DFT results

Formula; System; Functional; Remark; Result
h-BN; B-site Si adjacent to B-site C (SiB–CB), at the measured lattice, charge +1, spin 1/2, about C1 symmetry, nucleus: N with 2 B at 1.41 to 1.44 Å and 1 Si at 1.68 Å, 1.68 Å from the atom with the most spin; r2SCAN on HSE06 geometries; in a test radical the isotropic part was over 25% off the all-electron value; "isotropic part of the nitrogen-14 hyperfine tensor 18.4 MHz; ¹⁴N dipolar HFCC A_dip (A∥ = A_iso + 2A_dip) 3.74 MHz"
AlN; Al-site Ti adjacent to Al-site Si (TiAl–SiAl), charge -1, spin 3/2, about C1 symmetry, nucleus: N with 4 Al at 1.85 to 1.91 Å, 3.51 Å from the atom with the most spin; PBEsol on HSE06 geometries; -; "isotropic part of the nitrogen-14 hyperfine tensor 14.3 MHz; ¹⁴N dipolar HFCC A_dip (A∥ = A_iso + 2A_dip) 0.79 MHz; ¹⁴N quadrupole coupling constant e²qQ/h -0.11 MHz; Voronoi atomic spin population ρ 0.075 electrons"
GaN; Ga-site Mn adjacent to Ga-site Ge (MnGa–GeGa), charge +1, spin 2, about C1 symmetry, nucleus: N with 1 Mn at 1.92 Å and 3 Ga at 1.97 Å, 1.92 Å from the atom with the most spin; DD-PBE0 on HSE06 geometries; -; "isotropic part of the nitrogen-14 hyperfine tensor -3.16 MHz; ¹⁴N dipolar HFCC A_dip (A∥ = A_iso + 2A_dip) -1.64 MHz; ¹⁴N quadrupole coupling constant e²qQ/h 0.94 MHz; Voronoi atomic spin population ρ -0.069 electrons"